First-principles data

Formula; Symmetry; Method; Magnetic moment per atom [μB per atom]
MoNi6Pd; P4/mmm; r²SCAN; 0.0
NaFeBr4; P-42c; r2SCAN+U+rVV10; 0.0
Rb2PaBr4Cl2; C2/m; r2SCAN+rVV10; 0.1
ZnMn3Cr8S16; R3m; r²SCAN; 0.7